We ran r²SCAN on VTaP (space group Pnma) and found that its solar absorptance αs (flat surface) is 39 %, its Q_LSP (−ε′/ε″) at 633 nm is 0.01, its spectral reflectance at 633 nm is 57 %, its variation of reflectance R with polarisation at 633 nm is 3 points and its second-highest principal plasma energy divided by the highest is 0.83.

When LiCdIn (space group P-6m2) is calculated with r²SCAN, the solar absorptance αs (flat surface) is 28 %, the Q_LSP (−ε′/ε″) at 250 nm is 2.35, the spectral reflectance at 250 nm is 74 %, the daylight transmittance at a film thickness of 10 nm is 13 % and the variation of reflectance R with polarisation at 250 nm is 2 points.

When Au2Sc (space group I4/mmm) is calculated with r²SCAN, the solar absorptance αs (flat surface) is 51 %, the Q_LSP (−ε′/ε″) at 633 nm is 0.00, the spectral reflectance at 633 nm is 48 %, the daylight transmittance at a film thickness of 10 nm is 20 %, the variation of reflectance R with polarisation at 633 nm is 4 points and the second-highest principal plasma energy divided by the highest is 1.

We ran r2SCAN+rVV10 on PtYSi (space group Pnma) and found that its solar absorptance αs (flat surface) is 49 %, its Q_LSP (−ε′/ε″) at 633 nm is 0.00, its spectral reflectance at 633 nm is 45 %, its daylight transmittance at a film thickness of 10 nm is 35 % and its variation of reflectance R with polarisation at 633 nm is 16 points.